First-principles data

HSE06 predicts that monoclinic Mg(NO3)2·2H2O (P2_1/c) has a calculated band gap of 5.55 eV.
HSE06 gives tetragonal RbTlCaCl4 (I4mm) a calculated band gap of 5.48 eV.
HSE06 predicts that monoclinic Ba2CaB2S6 (C2/m) has a calculated band gap of 3.15 eV.
r2SCAN gives CsAu(N3)4 (C2/c) a calculated band gap of 1.76 eV.
HSE06 gives trigonal NaTl3Be2F8 (P-3m1) a calculated band gap of 5.26 eV.
HSE06 predicts that BaZrNb2O8 (P-3m1) has a calculated band gap of 5.62 eV.
r²SCAN+rVV10 gives half-Heusler GdPtBi a calculated band gap of 0.00 eV.
HSE06 gives triclinic ordered TeIBr (P1) a calculated band gap of 1.75 eV.
HSE06 gives HgCd(SeCN)4 (I-4) a calculated band gap of 3.25 eV.
HSE06 predicts that monoclinic NaGe2VO6 (C2/c) has a calculated band gap of 3.36 eV.
HSE06 gives rhombohedral Na2TlLaCl6 (R3) a calculated band gap of 5.45 eV.
r2SCAN predicts that trigonal Fr3CmSb2O6 (P-3m1) has a calculated band gap of 2.79 eV.